r2SCAN on HSE06 geometries predicts that a pair made of Ga replacing Zr and Hf replacing Zr in monoclinic ZrO2 (P21/c, No. 14) (charge 0, spin 1/2, about C1 symmetry, nucleus: O with 1 Ga at 2.17 Å and 2 Zr at 2.28 to 2.29 Å, with the most spin) (remark: a lower, rearranged state exists) has a nuclear quadrupole coupling constant of ¹⁷O of -13.0 MHz and a ∫(ρ↑ − ρ↓) dV over the atom's Voronoi cell of 0.807 electrons.
a collision-limit estimate on CCSD(T)//PBE0-D3(BJ) predicts that the gas-phase reaction AlMeCl2(AsH3) → AlMeCl2 + AsH3 (remark: not checked against measurements; at the collision or kT/h limit) has an upper limit of log10 k∞ (k∞ in s⁻¹) at 300 °C of 13.1.
DFT-r2SCAN predicts that Se replacing As in GaAs (net charge +1 e) (remark: such values missed their lab check; one k-point can split like atoms by about 0.3 eV) has a mean initial-state As 3d binding energy shift of 11 atoms at 4.0 Å from the defect centre, relative to the pristine crystal of 0.27 eV.
LAK on r2SCAN+rVV10 geometries gives 2H-stacked MoSe2 (P63/mmc) in which titanium substitutes for 4.17% of the molybdenum atoms (impurity density 6.7×10²⁰ cm⁻³) (neutral dopants periodically arranged in the layered bulk, cell fixed to the undoped r2SCAN+rVV10 one, spin-orbit interaction omitted) (remark: not checked against measurements) an energy shift of the top of the valence band on doping, with the cores of the host atoms lined up of 0.139 eV, an unfolded spectral weight of the valence band maximum of 86 %, a VBM weight on Ti of 4.7 %, an E_C(doped) − E_C(undoped) with the host cores aligned of 0.053 eV, an unfolded spectral weight of the conduction band minimum of 96 % and a Ti character at the bottom of the conduction band of 0.4 %.
r2SCAN+rVV10 gives a single C adatom on Au(111) (remark: not checked against measurements) an adatom binding energy relative to the free atom (negative = bound) of -4.290 eV.
r2SCAN molecular dynamics predicts that the recoil ejection of MoH from the surface of clean Mo(110) surface after addition of 21.5 H/nm² (recoil of 10.29 eV along the outward normal given to the entire MoH group with the ligands it shares with neighbours, 10 Mo–Mo, 3 Mo–H and 1 H–Mo bonds to the surface, Mo 1.17 Å beneath the top atom, cell area 0.84 nm², 0 K, one trajectory, leaving fragment counted as the kicked atoms and ligands that stayed on, excluding any that detached) has a kinetic energy of the leaving fragment in the normal direction, t = 13.2 fs of 8.69 eV, a kinetic energy of the leaving fragment in the normal direction, t = 23.99 fs of 7.89 eV, a kinetic energy of the leaving fragment in the normal direction, t = 36.86 fs of 6.89 eV, a kinetic energy of the leaving fragment in the normal direction, t = 52.11 fs of 5.68 eV, a kinetic energy of the leaving fragment in the normal direction, t = 67.51 fs of 4.29 eV and a kinetic energy of the leaving fragment in the normal direction, t = 87.31 fs of 2.51 eV.
DFT (LDA) predicts that Hf0.5Zr0.5O2:(Mg,Nb) in the polar Pca2₁ phase, on 6.25% and 12.5% of cation sites respectively (unstressed, one Hf13Zr13Nb4Mg2O64 special quasi-random structure, single-domain, long axis labelled 1, positive 3 along the polarization relative to the fluorite parent phase) (remark: not checked against measurements) has an e33 of -1.61 C m⁻², an e31 of -1.59 C m⁻², an e32 of -1.63 C m⁻², an e15 of -0.18 C m⁻² and an e24 of 0.76 C m⁻².
transition-state theory on ωB97M-V//r2SCAN+rVV10 gives the reaction H(g) + F* → HF(g) (abstraction by a radical) at a surface Si atom on otherwise H-covered 4H-SiC(11-20) (a neighbouring C bears H, 1.07 nm² cell) (remark: r2SCAN+rVV10 missed its lab check on barriers; a barrierless path may exist; a lower path may exist) a log₁₀ of the rate of crossing the barrier from the gas, per free site, in s⁻¹, at p = 1 Torr and T = 1100 °C of -0.7, a log₁₀ of the rate of crossing the barrier from the gas, per free site, in s⁻¹, at p = 1 Torr and T = 1350 °C of 0.3 and a log₁₀ of the rate of crossing the barrier from the gas, per free site, in s⁻¹, at p = 1 Torr and T = 1600 °C of 1.1.